Computed values

[HISS+SOC] LaAgO [P4/nmm], (100) surface, 8.0 Å film (remark: doubtful: it includes the strain energy of another functional's geometry): specific surface energy = 0.75 J/m2
[HSE] MnP-type WP, Zr on the W site, 1 in every 16 substituted: density of states within about 0.4 eV of the Fermi energy = 0.326 states/eV per atom
[HSE] Sn5Si2Ge7 [R3m, no. 160], neutral vacancy on the Ge sublattice (site 4 of 7), 42 atoms per supercell, pure elements as reference (remark: doubtful: it includes the strain energy of another functional's geometry): E_f = 1.58 eV
[HISS] K2MnHgCl6 [P-1], (110) surface, 7.2 Å film (remark: not the ground state): total magnetic moment per atom = 0.50 μB per atom
[r²SCAN] Ti6AuGa5 [Immm, no. 71], Sc on the Ti site (next to 2 Au, 6 Ga and 4 Ti), 1 in every 18 substituted: lattice parameter a = 3.982 Å, b = 7.941 Å, unit-cell edge length c = 11.98 Å, mean dopant-site bond length (CN = 12) = 2.858 Å, lattice volume change on a per-atom basis = 0.983 %
[r2SCAN+D3(BJ)-ATM] Sc3SiSe2 [Immm, no. 71], S on the Se site, dopant: S, 25%: density of states within about 0.4 eV of the Fermi energy = 0.326 states/eV per atom
[r²SCAN] L12 FePd3 [Pm-3m], Au substituting for Fe, 1 in 8: density of states within about 0.4 eV of the Fermi energy = 0.734 states/eV per atom, spin polarization near EF = -40.31 %, net spin magnetisation per cell = 30.83 μ_B, maximum spin magnetic moment on a single atom = 3.503 μ_B
[r²SCAN] LaMn2GeSi [I4mm] (remark: doubtful): volume per atom = 19.5 A^3/atom
[HSE] Ga2AlN2P [P3m1, no. 156]: density of states within about 0.4 eV of the Fermi energy = 0.040 states/eV per atom
[vdW-DF2] V3Mn2ReCo3Pt3 [P-1, no. 2] (remark: doubtful: it includes the strain energy of another functional's geometry): heat of formation = -0.23 eV per atom
[optB88-vdW] Ta3W2Mo [P2/m], (100) surface, 5.6 Å film: density of states within about 0.2 eV of the Fermi energy = 0.969 states/eV per atom
[GGA-PBEsol] KBaSb [P31m, no. 157], neutral vacancy on the K sublattice, 27-atom simulation cell (remark: doubtful): net spin magnetisation per cell = 0.492 μ_B, maximum spin magnetic moment on a single atom = 0.120 μ_B
[PBEsol+DMFT] Ta3TiC4, slab cut parallel to the (11-20) plane, ≈8-Å-thick layer, film plane {110} in the underlying cubic frame: computed VBM–CBM gap = 0.00 eV
[GGA-PBEsol] La2AuZn4Al3 [P-4m2, no. 115], neutral Au on the Zn site (site 1 of 3), 30 atoms per supercell, pure elements as reference: E_f = -0.75 eV
[PET-MAD-S 1.6 (machine-learned potential)] RbKAgP [Amm2, no. 38], Na on the Rb site, 1 in every 8 substituted: substitution energy = 0.12 eV
[r²SCAN] MgGaAs [C2]: volume per atom = 22.4 A^3/atom
[DFT-LDA] CaYTeSe [R3m, no. 160], (11-20) facet, 4.2 Å thin film: workfunction = 3.06 eV
[HSE] NbReS2Te2 [Imm2, no. 44], (110) facet, 5.1 Å thin film (remark: doubtful): computed VBM–CBM gap = 0.57 eV
[optB88-vdW] MgYCu [Pbcm], In substituting for Mg, 1 in 8: density of states within about 0.4 eV of the Fermi energy = 0.697 states/eV per atom
[GGA-PBEsol] Al5As3Se3 [Pm, no. 6], neutral vacancy on the Al sublattice (next to 4 As), 33-atom simulation cell (remark: doubtful): net spin magnetisation per cell = 0.258 μ_B, maximum spin magnetic moment on a single atom = 0.030 μ_B
[GGA-PBEsol] YLu2Au5 [Amm2, no. 38]: bulk elastic modulus = 110 GPa
[HSE] HfNb2P [Cmcm, no. 63], (010) facet, 14.7 Å thin film (remark: doubtful: it includes the strain energy of another functional's geometry): specific surface energy = 2.47 J/m2
[HSE] epsilon-Au3In: computed VBM–CBM gap = 0.00 eV
[r²SCAN] Zr2Co2Sn [P4/mbm, no. 127]: lattice parameter a = 7.158 Å, unit-cell edge length c = 3.271 Å, density ρ = 8.303 g/cc, avg. NN distance rNN = 2.654 Å, shortest interatomic distance = 2.590 Å
[GGA-PBEsol] Ag3CuF8 [R-3m, no. 166], neutral vacancy on the F sublattice (2-fold site), 24-atom simulation cell: computed widest gap in the density of states around EF = 1.445 eV, computed ε(lowest unoccupied) − ε(highest occupied) = 0.000 eV
[r²SCAN] Al6AsSb5 [C2, no. 5], (100) facet, 19.3 Å thin film: specific surface energy = 0.65 J/m2
[r²SCAN] antifluorite Mg2C: lattice parameter a = 5.422 Å, density ρ = 2.526 g/cc, avg. NN distance rNN = 2.348 Å, shortest interatomic distance = 2.348 Å [experiment: density = 2.503 g/cm³ (cubic)]
[GGA-PBEsol] In8GaSi [P1]: density of states within about 0.4 eV of the Fermi energy = 0.439 states/eV per atom
[WC] CoCu3Al6 [P3m1], (11-20) surface, 6.1 Å film (remark: doubtful: it includes the strain energy of another functional's geometry): specific surface energy = 1.63 J/m2
[SCAN] Sn3GeO8 [Immm], neutral Li interstitial, 24-atom cell, from the pure elements (remark: doubtful: it includes the strain energy of another functional's geometry): E_f = -0.54 eV
[SG4] In2AlN3 [P-3m1, no. 164]: computed VBM–CBM gap = 1.13 eV
[r2SCAN+rVV10] zircon ScVO4, Pb on the Sc site, dopant: Pb, 25% (remark: doubtful: the moment doesn't fit the electron count, so bands are partly filled on this k-mesh): net spin magnetisation per cell = 0.825 μ_B, maximum spin magnetic moment on a single atom = 0.183 μ_B